| Compound | Symmetry | Case | Method | Remark | Result |
|---|---|---|---|---|---|
| Al₂In₄N₄PSb | Cm | - | HSE06 | - | calculated band gap 0.00 eV |
| CuN₂P | I4̄2d | Mo_P center, 25% Mo doping | PBEsol+U | doubtful: differences from other cells or methods may come from unequal k-meshes, smearings or other settings | largest spin moment on one atom 0.384 μB |